{"compound": "InGaZnO4 in the amorphous phase", "system": "O atom (bonded to 2 In and 2 Ga; to 1 In and 2 Ga without the defect; 3.31 Å from the defect) at interstitial H (charge +1; as a hydroxyl; nearest metals Ga at 2.6 Å, In at 2.7 Å, In at 2.7 Å, Ga at 3.0 Å and Zn at 3.4 Å)", "method": "r2SCAN", "remark": "not checked against measurements; a learned potential made the glass; includes a lasting rearrangement of the glass; without the cell's charged background, about 0.2 eV higher per unit of positive charge; with the core hole its sign may differ", "initial-state contribution to the O 1s binding energy shift from the average over O atoms in the defect-free film [eV]": 0.29, "O 1s binding energy shift in the initial-state approximation, relative to the same atom without the defect [eV]": -0.15}
{"compound": "a free-standing (011) film of 8 cation layers cut from polar orthorhombic (Pca21) ZrO2", "system": "polar axis c, with 3 HCl taken up on each face per 38 Å² cell", "method": "r2SCAN+rVV10", "remark": "not checked against measurements; includes the effect of the field from its faces' net charge; it may have no barrier to the lower form; only metastable", "surface excess energy per unit area relative to the parent crystal and gaseous HCl at 0 K, averaged over both sides [J/m2]": -0.103, "energy with respect to the bulk monoclinic (P21/c) phase and isolated HCl at 0 K [meV per cation]": 4.5, "relative energy (vs. this slab's lowest-energy structure found) [meV per cation]": 38}
{"compound": "the reaction CH3CH2I* → CH3CHI* + H* on Mo(110) precovered with 2.7 CH2CHCH2 per nm²", "system": "1.12 nm² cell", "method": "RPBE//rev-vdW-DF2", "remark": "the barrier may be too high, as the path starts above the reactants' lowest state; a reactant or product has no intact minimum; further bonds break past the saddle", "activation energy (Ea) relative to the adsorbed reactant state [eV]": 1.26}
{"compound": "tetragonal ZrO2:Se (P42/nmc), 3.12% anion-site substitution", "system": "unstrained Zr32O62Se2 supercell", "method": "HSE06", "remark": "not checked against measurements; the tetragonal cell is distorted, and is tetragonal only on average", "calculated energy gap (counting any defect levels) [eV]": 3.49}
{"compound": "V2N", "space_group": "P-31m", "system": "Fe on V's site", "method": "r2SCAN", "Fe Bader charge [e]": 0.37, "atomic magnetic moment of iron [μB]": 2.66, "Ω_rel [Å³]": -0.1, "shortest iron-nitrogen distance [Å]": 1.98}
{"compound": "amorphous In-Zn-O with In:Zn = 2:1", "system": "O atom (bonded to 2 In and 2 Zn; to 1 In and 2 Zn without the defect; 2.82 Å from the defect) at an O vacancy holding one H (charge -1; as H on metal; the missing O was bonded to 2 In and 1 Zn; nearest metals In at 1.4 Å, In at 2.0 Å, Zn at 3.1 Å, Zn at 3.2 Å and In at 3.7 Å)", "method": "r2SCAN", "remark": "not checked against measurements; a learned potential made the glass; metals trap two of the electrons, and in HSE06 such forms are almost never as stable as charge +1; includes a lasting rearrangement of the glass; without the cell's charged background, about 0.2 eV higher per unit of positive charge; with the core hole its sign may differ", "initial-state contribution to the O 1s binding energy shift from the average over O atoms in the defect-free film [eV]": -0.30, "O 1s binding energy shift in the initial-state approximation, relative to the same atom without the defect [eV]": -0.04}
{"compound": "chlorinated monoclinic HfO2(-111) (2.3 terminal Cl nm⁻², 6.9 bridging Cl nm⁻²)", "system": "recoil ejection of HfCl3 from the surface, outward-normal kick to the whole HfCl3 group incl. shared ligands, 4 Hf-O and 5 Cl-Hf bonds to the surface, Hf 2.16 Å below the highest atom, 1.31 nm² cell, 0 K, one trajectory, 17.21 eV recoil", "method": "r2SCAN molecular dynamics", "remark": "may be off, as the trajectory didn't conserve energy well", "highest force resisting detachment of HfCl3 from the surface [eV/Å]": 6.86, "vertical displacement of HfCl3 at maximum force [Å]": 0.61, "polar ejection angle θ of HfCl3 at the moment of escape [deg]": 21, "parallel kinetic energy E∥ of HfCl3 on clearing the surface [eV]": 0.28, "kinetic energy of HfCl3 in its center-of-mass frame as it clears the surface [eV]": 0.19, "Ek(slab) when the HfCl3 gets clear of the surface [eV]": 3.66}
{"compound": "a-In–Ga–Zn–O with cation ratio In:Ga:Zn = 1:3:6", "system": "O atom (bonded to 2 Ga and 1 Zn; 3.37 Å from the defect) at an O vacancy (charge 0; the missing O was bonded to 2 Ga and 1 Zn; nearest metals Ga at 1.0 Å, Ga at 2.0 Å, Zn at 2.4 Å, Zn at 3.1 Å and Zn at 3.6 Å)", "method": "LAK on r2SCAN geometries", "remark": "such values missed their lab check; a learned potential made the glass", "nuclear quadrupole coupling constant C_Q of ¹⁷O [MHz]": 3.59}
{"compound": "amorphous Si:H at 10 at.% H concentration (cell composition H12Si108)", "system": "reaction Si-H + HBr → Si-Br + H2 of one molecule with one Si-H bond, at a 1.5 Å bond chosen as representative, where the Si under attack has one H neighbor at 1.50 Å and three Si at 2.33, 2.35 and 2.48 Å, and the leaving H is bound to 1 Si", "method": "r2SCAN+rVV10", "remark": "barely checked against measurements; a learned potential made the glass; some cells of the glass have a lower form; probably about 0.2 eV too low, to judge by coupled cluster on molecules", "reaction barrier measured from the free molecule and the empty glass [eV]": 1.19}
{"compound": "α-cristobalite SiO2(101) surface with 4.9 single silanol groups per nm²", "system": "band of the Si-O stretch of O bonded to Hf and Si (mixed with the Hf-O stretch of O bonded to Hf and Si; one mode per cell) at the reacting site before the step O-HfCl3* + O → O-HfOCl2* + Cl (earlier: HfCl4 binds at O-H and loses Cl as HCl), 1.6 nm² surface cell", "method": "PBEsol", "remark": "not checked against measurements", "surface-normal component of the infrared intensity per cell [km/mol]": 360}
{"compound": "amorphous Ga-Zn-O with Ga:Zn = 1:1", "system": "O atom (bonded to 2 Ga and 2 Zn at 1.91 to 2.13 Å), pristine structure from quench run 8", "method": "r2SCAN", "remark": "such values missed their lab check; a learned potential made the glass", "nuclear quadrupole coupling constant C_Q of ¹⁷O [MHz]": -3.45, "η (EFG)": 0.62}
{"compound": "NH3 adsorbed on Ir(211) precovered with 1.6 acac per nm²", "system": "1.82 nm² cell, acac: acetylacetonate", "method": "r2SCAN+rVV10//rev-vdW-DF2", "remark": "the same calculation in rev-vdW-DF2 missed its lab check on clean surfaces; the layer rearranges into a lower form than its reference; the search may have missed a lower arrangement of the layer; the clean surface's cell may differ in width", "change in E_ads with respect to the pristine surface (positive = less strongly bound) [eV]": 0.01}
{"compound": "gaseous GeH3(SiMe3)", "system": "name: (trimethylsilyl)germane", "method": "G0W0@ωB97X-D3(BJ)//ωB97X-D3(BJ)", "remark": "not checked against measurements", "negative of the energy of occupied level 9 relative to vacuum, counted from the highest, degenerate levels grouped [eV]": 22.2, "negative of the energy of occupied level 10 relative to vacuum, counted from the highest, degenerate levels grouped [eV]": 23.1}
{"compound": "a-InGaZnO (In:Ga:Zn = 5:1:6) with one O atom replaced by N", "system": "O site, original bond lengths 1.82 Å (Ga), 1.85 Å (Zn), 2.06 Å (In)", "method": "HSE06", "remark": "a learned potential made the glass; not checked against measurements, and a related check on crystals missed; a single hole may be bound too weakly; one site in one model", "effective two-electron correlation energy (U_eff) [eV]": -0.25}
{"compound": "bixbyite In2O3", "system": "In monovacancy adjacent to a substitutional Ga impurity at the In site (V_In–Ga_In), In sites with 6 O ligands, mean bond length 2.19 Å, and 6 O ligands, mean bond length 2.19 Å, net spin moment 2 μB when the charge is +1 and 1 μB when it is 0", "method": "r2SCAN + one-dimensional multiphonon theory with HSE06 coupling", "remark": "the same atoms are lower as another defect; the host also self-traps holes; such values missed their lab check badly, and real capture can be far faster", "hole capture cross-section σp at 300 K via direct multiphonon emission, defect charge q = 0 before capture [cm²]": 6.9e-16}
{"compound": "H/Si0.5Ge0.5(100)-(2×1) at a coverage of one H on each dimer atom", "system": "etch step (*Ge)(*Si)Ge(OH)2 + H2O(g) → (*Si)Ge(OH)3 + *GeH (H2O breaking the Ge-Ge back bond; once the site has reacted with 1 H2O), reacting Ge with initial Ge–O 1.79, 1.80 Å, Ge–Si 2.40 Å and Ge–Ge 2.44 Å, 2.44 Å bond cleaved, 1.22 nm² supercell", "method": "HSE06-D3(BJ)//r2SCAN+rVV10", "remark": "r2SCAN+rVV10 missed its lab check on barriers; one random arrangement of the alloy", "intrinsic activation barrier (referenced to the adsorbed reactants) [eV]": 1.78, "TS energy relative to isolated reactants [eV]": 1.31, "Ea (reverse) [eV]": 0.93}